| compound | symmetry | method | volume [Å³ per atom] |
|---|---|---|---|
| Cs5Co2F12 | P4/m | r2SCAN+U | 20.0 |
| Cs4CdSb2 | R-3m | PBE | 57.4 |
| NaF₂ | C2/m | r2SCAN+rVV10 | 12.9 |
| Mn₂Pb₂O₅ | Pnma | r2SCAN+U | 13.4 |